Calculated properties

At the GGA-PBEsol level, the (110) surface of W2Pt3Pd [Pmm2] (6.8 Å film) shows an electronic DOS in a window of about ±0.2 eV centered on the Fermi energy of 0.688 states/eV per atom.
According to r2SCAN+SOC, Ta3MoSi2 [Fmm2] has an electronic DOS in a window of about ±0.2 eV centered on the Fermi energy of 0.700 states/eV per atom.
According to BEEF-vdW, Cu2In2Sb [C2/m] has an electronic DOS in a window of about ±0.2 eV centered on the Fermi energy of 0.345 states/eV per atom.
According to BEEF-vdW, a (010)-oriented slab of PbO$_2$ (thickness ≈ 15 Å, S substituted for the outermost O) has an electronic DOS in a window of about ±0.2 eV centered on the Fermi energy of 0.126 states/eV per atom.
According to HSE06, CeAgSi$_2$ [Cmcm, #63] has an electronic DOS in a window of about ±0.2 eV centered on the Fermi energy of 0.193 states/eV per atom, a degree of spin polarisation around E$_F$ of -0.65 % and a highest spin moment of any atom of 0.952 μ_B.
At the HSE06 level, ScV2 [I4/mmm] shows an electronic DOS in a window of about ±0.2 eV centered on the Fermi energy of 0.650 states/eV per atom and an average electron speed at the Fermi level of 3.800 10⁵ m/s.
At the GGA-PBEsol level, a (001) slab of HfCo$_4$Ge$_6$ [I$\bar{4}$2m, #121] (12.8 Å slab) shows an electronic DOS in a window of about ±0.2 eV centered on the Fermi energy of 0.438 states/eV per atom.
At the vdW-DF-cx level, a (100) slab of Y$_5$Bi$_4$Se [I4/m, #87] (9.7 Å slab) (remark: doubtful) shows an electronic DOS in a window of about ±0.2 eV centered on the Fermi energy of 0.402 states/eV per atom.